First-principles data

W at the (11-22)[1-100] symmetric tilt grain boundary in hcp Ru, substituting for Ru, 1.06 solute atoms per nm²; r²SCAN; shortest W–Ru interatomic distance: 2.66 angstrom; Bader partial charge on the W solute: 0.89 e; increase in normal expansion over the pure, solute-free grain boundary: 0.01 angstrom